HSE06 run on baddeleyite-type HfO2, complex formed by fluorine substituting for oxygen and an interstitial hydrogen atom, 4-coordinate O site, mean O–Hf bond length 2.20 Å, spin-only moments 1 μB (charge -1) and 0 μB (charge -2), charge -1 in a higher-lying local minimum (remark: it has rearranged away from the named sites; one charge is never the lowest (negative U)) finished: mass-weighted structural difference ΔQ = (Σ m_i ΔR_i²)^½ between charge states -1 and -2 = 2.86 amu^½ Å, ΔR_max between charge states -1 and -2 = 0.22 Å
r2SCAN run on α-quartz SiO2 (P3221), C on O's site, net spin 0 μB at charge +2 and 1 μB at charge +1 (remark: one charge is never the lowest (negative U)) finished: mass-weighted structural difference ΔQ = (Σ m_i ΔR_i²)^½ between charge states +2 and +1 = 1.67 amu^½ Å, ΔR_max between charge states +2 and +1 = 0.14 Å